DFT results

the aqueous conversion of [Ge(C4H5O5)(OH)3] (tetrahedral, singlet, ligand bound by 1 alcohol O, protonated at carboxyl O ×2) to [Ge(C4H4O5)(OH)2(H2O)] (trigonal bipyramidal, singlet, ligand bound by 1 alcohol O and 1 carboxyl O, protonated at carboxyl O) (balanced by liquid water; ligand, in any protonation state: L-malate) was studied in r2SCAN-D4/SMD//B3LYP-D4 with no outer waters (remark: not checked against measurements), where its ΔG° at 25 °C equals -10.2 kJ/mol. Within optB86b-vdW on r2SCAN geometries, Os migration by the vacancy mechanism in ZrSi2 in Cmcm (on Zr's site, paired with a vacancy of Zr, axes c < a < b) (remark: not checked against measurements; an upper bound; activation energies built on it missed their lab check) is found to have a barrier to migration parallel to the (010) plane of 3.42 eV and a highest saddle-point energy for solute jumps, relative to the most stable solute–vacancy pair of 2.12 eV. atomic H adsorbed on Al-terminated θ-CuAl2(001) precovered with 1.1 iPr-amd per nm² (1.83 nm² cell, iPr-amd: N,N'-diisopropylacetamidinate) was studied in r2SCAN+rVV10//rev-vdW-DF2 (remark: the same calculation in rev-vdW-DF2 missed its lab check on clean surfaces), where its formation energy relative to H2(g) equals -0.18 eV. Vacancy-mediated migration of Mg in NbC in Fm-3m (substituting for Nb, as a complex with a vacant Nb site) was studied in optB86b-vdW on r2SCAN geometries (remark: the same calculation in r2SCAN missed its lab check), where its diffusion activation energy at constant vacancy concentration equals 5.18 eV. Within r2SCAN on HSE06 geometries, Al on C's site next to N on C's site in C in Fd-3m (charge +1, spin 1/2, about Cs symmetry, nucleus: N with 3 C at 1.50 to 1.51 Å and 1 Al at 1.76 Å, part of the defect, 2.9 Å from the atom with the most spin) (remark: probably depends on the cell's size) is found to have a ¹⁴N quadrupole coupling constant e²qQ/h of -5.49 MHz and a Voronoi spin population of the atom of 0.003 electrons. Within HSE06, the Y–N complex (Y(Zr)–N(O)) in HfZrO4 in Pc (alloy with ordered site occupancies, energetically preferred defect structure taken separately for each charge) (remark: the supercell may bias an open shell's anisotropy; not checked against measurements) is found to have a thermodynamic transition level ε(+2/+1) relative to the valence band maximum at a hydrostatic volumetric strain of -1.5% of 1.838 eV, a thermodynamic transition level ε(+2/+1) relative to the valence band maximum at a hydrostatic volumetric strain of +1.5% of 1.857 eV, an ε(+2/+1) − E_VBM at -2% biaxial (001) strain of 1.760 eV, an ε(+2/+1) − E_VBM at +2% biaxial (001) strain of 1.973 eV, a defect level E(+2/+1) − Ev, uniaxially stressed along [100] to -1% strain of 1.810 eV and a defect level E(+2/+1) − Ev, uniaxially stressed along [100] to +1% strain of 1.879 eV. Within optB88-vdW//rev-vdW-DF2, the loss of one H atom from adsorbed HN(CH3)2 to the Pt(111) surface, leaving N(CH3)2* and H* (remark: the same calculation in rev-vdW-DF2 missed its lab check) is found to have an ETS − EIS, with the adsorbed reactant as initial state of 1.24 eV and a transition-state energy relative to the gas-phase reactant of -0.29 eV. the surface reaction (CH3)2NNH2_ads → N(CH3)2_ads + NH2_ads on Ru(0001) with an O precoverage of 9.8 × 10¹⁴ atoms/cm² (1.02 nm² surface supercell) was studied in RPBE//rev-vdW-DF2 (remark: any barrier to entering the layer is left out), where its transition-state energy relative to the gas-phase reactant equals 0.28 eV. Within r2SCAN+rVV10, a single Pt atom adsorbed on clean TaC(100) (remark: this method missed its lab check on metal adatoms) is found to have an adsorption energy referenced to the isolated gas-phase atom (negative if bound) of -5.071 eV. dissociation of adsorbed Rh(hfac)(CO)2 into adsorbed Rh(hfac)(CO) and adsorbed CO on Rh(211) carrying 10.1 preadsorbed H atoms per nm² (1.78 nm² cell, hfac: hexafluoroacetylacetonate) was studied in RPBE//rev-vdW-DF2 (remark: the reactant is unbound in this method, so this means little), where its ETS − EIS, with the adsorbed reactant as initial state equals 0.04 eV. Within RPBE//rev-vdW-DF2, the reaction HfHCp(NH)* → HfCp(NH)* + H* on Hf/N-terminated HfN(100) is found to have an ETS − EIS, with the adsorbed reactant as initial state of 1.18 eV. initially bare monoclinic ZrO2(-111), after replacing 6.8 O per nm² by 2 Br each (1.33 nm² cell) was studied in r2SCAN+rVV10 (remark: a rebuilt layer, which a real surface needn't reach), where its N_broken (back bonds, per cell) equals 3.